DFT results

Within r²SCAN, Cs2 O6 Pd1 Se2 (space group C2/m, No. 12) is found to have a m*_h,b of 5.2 m_e.